Calculated properties

* magnesium monoxide, $\mathrm{F_{O}}$–$\mathrm{F_{O}}$ complex, in its lowest form at each charge: r²SCAN (remark: not checked against measurements) lowest principal value of the elastic dipole (positive if it expands the crystal) (charge 0) 13.1 eV, middle principal value of the elastic dipole (positive if it expands the crystal) (charge 0) 14.6 eV, highest principal value of the elastic dipole (positive if it expands the crystal) (charge 0) 21.8 eV